DFT results

Task: estimate the HSE06 result for orthorhombic RbMoSbO₆ (Ima2).
Answer: bulk modulus calculated with the HSE06 hybrid functional 63 GPa, G_HSE06 38 GPa and Young's modulus E from the HSE06 hybrid functional 94 GPa